DFT results

an O vacancy in amorphous In-Zn oxide (In:Zn = 1:1), mean over sites by HISS (remark: a learned potential made the glass; not checked against measurements) => minimum single-hop barrier for vacancy migration, q = +2 0.60 eV